Computed values

## Na5H4F (space group C2/m, #12)
SevenNet-l3i5 (machine-learned potential) results
bulk elastic modulus: 25 GPa

## ZrTi2S5Se (space group P3m1, #156)
rVV10 results
bulk elastic modulus: 40 GPa

## Pt4AgCu5 (space group Pmmm, #47)
EAM (force field) results
bulk elastic modulus: 156 GPa

## WV2 (space group Fd-3m, #227)
HSE06 results
bulk elastic modulus: 262 GPa